fcc Cu / DFT (LDA) / average DOS within approximately ±0.4 eV of the Fermi level 0.317 states/eV per atom
GaS, sheet / DFT-PBEsol / E_vac − E_VBM 6.26 eV
hcp Zn (P6₃/mmc, hexagonal), +2.25% isotropic strain within the (11-20) plane / SevenNet-l3i5 (machine-learned potential) / strain energy per atom 3.752 meV atom⁻¹ / avg. in-plane stress (+ = tension) 1.708 GPa
Ga₂SeTe, sheet, -1% in-plane uniaxial strain perpendicular to the shortest lattice vector / HSE06@PBE / theoretical direct gap Eg,dir 1.891 eV
CdMgF4 (Cmmm) / PBE+U / average volume per atom 13.7 Å3/atom
monoclinic AgCaZn (C2/m, monoclinic) / DFT-PBEsol / average volume per atom 21.2 Å3/atom
BaSrHf2O6 (P4/mmm), +2.4% uniaxial strain along [110] / DFT-PBEsol / mean lateral strain ε_lat -0.548 %
PbSnGeSe4, sheet / DFT-PBEsol / average DOS within approximately ±0.2 eV of the Fermi level 0.394 states/eV per atom
monoclinic GeN₈Si₂Sn₂Zr (Pm, monoclinic), -1.5% [001] uniaxial strain / DFT-PBE / me* 0.30 mₑ
ZrHf2S4Se2 (P3m1), +0.5% biaxial strain in the (0001) plane / PET-MAD-S 1.6+D3(BJ) (machine-learned potential) / strain energy per atom 0.579 meV atom⁻¹ / avg. in-plane stress (+ = tension) 0.759 GPa
orthorhombic CoMnSc (Amm2, orthorhombic) / optB88-vdW (remark: doubtful) / average DOS within approximately ±0.4 eV of the Fermi level 1.121 states/eV per atom / spin polarisation of the electronic states near the Fermi level -0.24 % / maximum spin magnetic moment on a single atom 2.123 μ_B
Ge3Sn3N8 (Pm) / PET-MAD-S 1.6 (machine-learned potential) / lowest ω_opt(Γ) (< 0 if imaginary) 67.26 1/cm